HSE06@PBE gives GaAl2Sb3 (space group Imm2) a calculated direct band gap of 1.602 eV.
r2SCAN+D3(BJ) predicts that a sheet of CdCl2 (space group R-3m) (1 layer) has a conduction-band effective mass of 0.47 mₑ.
MS2 gives a sheet of 1T-PtSe2 (space group P-3m1) (1 layer) (remark: doubtful: it includes the strain energy of another functional's geometry) a formation enthalpy of -0.4 eV atom⁻¹.
PET-MAD-S 1.6 (machine-learned potential) predicts that W2CrMoO12 (space group Pmm2) has a volume of 14 Å^3/atom.